Calculations on the Pd_Hf defect in monoclinic HfO2 (charge -3, spin 1/2, about C1 symmetry, nucleus: Hf with 7 O at 2.05 to 2.32 Å, 2.91 Å from the atom with the most spin) with PBEsol on HSE06 geometries yield a net unpaired spin inside the atomic Voronoi polyhedron of -0.002 electrons.
Calculations on the Si_La defect in A-La2O3 (charge 0, spin 1/2, about Cs symmetry, nucleus: Si with 4 O at 1.65 to 1.68 Å, part of the defect, 3.95 Å from the atom with the most spin) with DD-PBE0 on HSE06 geometries (remark: this charge is never the stable one; probably depends on the cell's size) yield a net unpaired spin inside the atomic Voronoi polyhedron of 0.004 electrons.
Calculations on the In_Si–Au_Si complex in Si (charge 0, spin 1, about C3v symmetry, nucleus: Si with 4 Si at 2.35 to 2.36 Å, 7.73 Å from the atom with the most spin, mean of 6 alike) with hybrid DFT (HSE06) (remark: the ground state is unsure) yield a net unpaired spin inside the atomic Voronoi polyhedron of 0.012 electrons, a Ns↑ − Ns↓ in the atom's PAW sphere of 0.001 electrons, a p-projected spin magnetization within the atom's PAW sphere of 0.005 electrons and a d contribution to the site's PAW-sphere spin magnetisation of 0.001 electrons.
With DD-PBE0 on HSE06 geometries, we obtain for a vanadium substitutional on Hf in hafnon (HfSiO4) (charge -2, spin 3/2, about C2v symmetry, nucleus: Si with 4 O at 1.60 to 1.64 Å, 3.73 Å from the atom with the most spin, mean of 2 alike) a net unpaired spin inside the atomic Voronoi polyhedron of 0.005 electrons.
Calculations on Mn on Hf's site in HfZrO4 (Pc) (polar orthorhombic phase, Hf and Zr in alternate (001) planes, charge 0, spin 3/2, about C1 symmetry, nucleus: Hf with 7 O at 2.02 to 2.37 Å, 3.43 Å from the atom with the most spin) with DD-PBE0 on HSE06 geometries yield a net unpaired spin inside the atomic Voronoi polyhedron of 0.002 electrons.
Calculations on the Co_Zr defect in monoclinic ZrO2 (P2_1/c) (charge -2, spin 3/2, about C1 symmetry, nucleus: Zr with 7 O at 1.97 to 2.34 Å, 3.85 Å from the atom with the most spin) with PBEsol on HSE06 geometries yield a net unpaired spin inside the atomic Voronoi polyhedron of 0.008 electrons.
Calculations on the complex formed by a C interstitial and a vanadium substitutional on Si in 4H-SiC (4H polytype, charge +1, spin 1, on the quasi-cubic site of Si, about C3v symmetry, nucleus: Si with 4 C at 1.85 to 1.96 Å and 1 V at 2.58 Å, 2.58 Å from the atom with the most spin, mean of 3 alike) with hybrid DFT (HSE06) (remark: the ground state is unsure) yield a net unpaired spin inside the atomic Voronoi polyhedron of 0.020 electrons, a Ns↑ − Ns↓ in the atom's PAW sphere of 0.002 electrons, a p-projected spin magnetization within the atom's PAW sphere of 0.004 electrons and a d contribution to the site's PAW-sphere spin magnetisation of 0.008 electrons.
Calculations on P on Ga's site in zinc-blende GaP (F-43m) (charge +1, spin 1/2, about C3v symmetry, nucleus: Ga with 4 P at 2.34 to 2.39 Å, 6.14 Å from the atom with the most spin, mean of 3 alike) with PBEsol on HSE06 geometries yield a net unpaired spin inside the atomic Voronoi polyhedron of 0.015 electrons.
With PBEsol on HSE06 geometries, we obtain for C on Al's site next to La on Al's site in α-Al2O3 (R-3c) (charge +2, spin 1/2, about C1 symmetry, nucleus: La with 11 O at 2.14 to 3.05 Å, part of the defect, 2.14 Å from the atom with the most spin) a net unpaired spin inside the atomic Voronoi polyhedron of 0.053 electrons.
With PBEsol on HSE06 geometries, we obtain for the P_In defect in InP (charge +1, spin 1/2, about C3v symmetry, nucleus: In with 4 P at 2.54 to 2.65 Å, 4.8 Å from the atom with the most spin, mean of 6 alike) (remark: its structure isn't quite that of the measured centre) a net unpaired spin inside the atomic Voronoi polyhedron of 0.002 electrons.
With PBEsol on HSE06 geometries, we obtain for Os on Ti's site in rutile TiO2 (P42/mnm) (charge -1, spin 1/2, about C2h symmetry, nucleus: Os with 6 O at 2.00 to 2.06 Å, part of the defect and with the most spin) a net unpaired spin inside the atomic Voronoi polyhedron of 0.667 electrons.